{"compound": "Cl–Si(100)(2×1) with one Si–Cl bond per dimer atom", "system": "C atom (in C3H6O; bonded to O and 2 C, and to Si of the surface) of reacted acetone (inserted into a surface Si-Si bond), surface coverage 0.85 nm⁻²", "method": "HSE06 ΔSCF on r2SCAN+rVV10 geometries", "remark": "not checked against measurements; other products may be lower", "core-level C 1s binding-energy shift (relative to C bonded to O and 2 C in gaseous acetone) [eV]": -2.61}
{"compound": "aqueous [MoO(OH)4]⁻", "system": "distorted square pyramidal, doublet", "method": "B3LYP-D4/C-PCM with no outer waters", "O–H distance for the bond involving the most positive hydrogen atom [Å]": 0.971, "ZPE [kJ mol⁻¹]": 145.7, "CN_Mo": 5}
{"compound": "3C-SiC", "system": "Ga_Si, q = -1", "method": "r2SCAN", "Ga self-force constant (same in all directions) [eV/Å²]": 18.8}
{"compound": "GaN(10-10) surface without adsorbates", "system": "reaction Mg (adatom) + Ga (top layer) → Mg (top layer) + Ga (adatom) (incorporation of an adatom), 1.32 nm² simulation cell", "method": "r2SCAN+rVV10", "average Mg adatom–substrate bond length [Å]": 2.69, "⟨r⟩ of the Mg–host bonds with Mg embedded in the topmost layer [Å]": 2.00}
{"compound": "wurtzite-structure GaN with 8.33% of its cation sites occupied by Dy", "system": "fully relaxed, one Ga44Dy4N48 SQS, lowest unconstrained polarization switching pathway found for 48 f.u.", "method": "HSE06 on r2SCAN+rVV10 geometries", "remark": "not checked against measurements", "ferroelectric switching barrier [meV per formula unit]": 92.2}
{"compound": "V_O in a-In-Ga-Zn-O (In:Ga:Zn = 4:1:1)", "system": "mean of the samples", "method": "HSE06 + transition-state theory with r2SCAN prefactors", "remark": "a learned potential made the glass; not checked against measurements", "common logarithm of the defect's effective diffusion coefficient in cm² s⁻¹, 100 °C, E_F = E_C, trapping at charge 0 included": -19.5, "common logarithm of the defect's effective diffusion coefficient in cm² s⁻¹, 200 °C, E_F = E_C, trapping at charge 0 included": -15.6, "common logarithm of the defect's effective diffusion coefficient in cm² s⁻¹, 300 °C, E_F = E_C, trapping at charge 0 included": -13.1, "common logarithm of the defect's effective diffusion coefficient in cm² s⁻¹, 400 °C, E_F = E_C, trapping at charge 0 included": -11.4}
{"compound": "interstitial H near the interface of HfO2 on In-terminated InP(001)", "system": "0.1 Å into the amorphous HfO2 from interface 2, the lower cation-terminated (001) face of InP against HfO2, bonded to 1 O at charge +1, bonded to 1 O at charge -1", "method": "HSE06", "remark": "one site in one model; includes a wider rearrangement of the stack; the H stays a proton, with its electrons on the stack's own atoms; this method missed its lab check", "effective correlation energy U_eff at charge state 0 [eV]": -0.75}
{"compound": "gas-phase dissociation P(SH)3⁻ (in loosely held pieces) → P(SH)2 + SH⁻", "method": "ωB97M-V//ωB97X-D3(BJ)", "remark": "not checked against measurements", "0 K dissociation energy [eV]": 1.51}
{"compound": "Si dangling bond back-bonded to three N atoms near the interface of Si3N4 on the polar faces of Al0.25Ga0.75N", "system": "5.1 Å into the amorphous Si3N4 from interface 2, the N face, (000-1), of Al0.25Ga0.75N against Si3N4, total charge 0, reaction: Si• + HF → Si-F + H", "method": "r2SCAN", "remark": "one path at one site in one model; the start was held apart, and is no minimum; a higher saddle may be missing; more than one step, with one saddle converged; the path dips below its start; not checked against measurements", "activation energy of the forward reaction [eV]": 0.15}
{"compound": "unsupported 5-cation-layer (111) slab cleaved from ferroelectric o-Hf0.5Zr0.5O2 (Pca21)", "system": "spontaneous polarization along c, Hf/Zr/Hf/Zr plane sequence, top and bottom surfaces each with 1 H2O added per 45 Å²", "method": "one-shot HSE06 on r2SCAN+rVV10 orbitals and geometries", "remark": "not checked against measurements; sensitive to the arrangement of H; the k-mesh can miss a band edge", "IE (positive polar face) [eV]": 6.29, "IE of the P⁻ face [eV]": 8.02, "EA (positive polar face) [eV]": 1.79, "E_vac − E_CBM at the negative polar face [eV]": 3.53, "theoretical E_gap (counting any surface states) [eV]": 4.50}
{"compound": "neutral Fe atom interacting with a neutral Rh atom in vacuum", "system": "unrestricted formalism, lowest electronic state obtained", "method": "scalar-relativistic r2SCAN", "2M_S at R = 2 Å": 5}
{"compound": "ligand-exchange pathway from AlH(CH3)2 + BCl3 to AlH(CH3)Cl + BCl2CH3 in the gas phase", "method": "ωB97X-D3(BJ)", "entropy change of the reaction at 298 K and 1 bar [J/(mol K)]": 9.4, "ΔZPE of reaction [kJ mol⁻¹]": 5.1}
{"compound": "SiF2N(CH3)2* → N(CH3)2* + SiF2* on hex. MoSi2(10-11) (Si-term.)", "method": "harmonic transition-state theory on rev-vdW-DF2", "remark": "this method missed its lab check on barriers", "log10(k_f/s⁻¹) at 200 °C": 6.0, "log10(k_f/s⁻¹) at 300 °C": 7.3, "log10(k_f/s⁻¹) at 400 °C": 8.2, "log10 of the reverse rate constant in s⁻¹ at 300 °C, per site at unit coverages": 6.9}
{"compound": "the Al vacancy on Al/Sc-terminated L12 Al3Sc(211)", "system": "ideal cut, lowest-energy termination", "method": "PBEsol", "remark": "the same calculation in r2SCAN missed its lab check on pure metals' adatoms; a lower path may exist", "migration energy barrier transverse to [01-1] [eV]": 2.45, "activation energy for diffusion perpendicular to [01-1] (formation + migration), stoichiometric crystal at 300 °C [eV]": 3.13}
{"compound": "one added water molecule (whole or as two hydroxyls) in amorphous Ga-Zn oxide (Ga:Zn = 2:1)", "system": "at a site beside a void where it rests at charge 0 as two hydroxyls, with O bonded to Ga at 1.87 Å, Zn at 2.12 Å, and O bonded to Ga at 1.92 Å, Zn at 2.05 Å, Zn at 2.16 Å", "method": "HSE06", "remark": "a learned potential made the glass; not checked against measurements, and a related check on crystals missed; one site in one model; includes a lasting rearrangement of the glass", "ΔE(molecule → 2 OH) [eV]": -0.21}
{"compound": "MgO", "space_group": "Fm-3m", "system": "S_O, net spin moment: 0 μB for charge +2, 1 μB for charge +1", "method": "r2SCAN", "remark": "the spin is unsure; one charge would lose its carrier to a band; one vibration describes it poorly; from an extrapolated curve; such barriers missed their lab check, and real ones can be far lower", "classical h⁺ capture barrier (CCD curve crossing, q_initial = +1) [eV]": 0.91}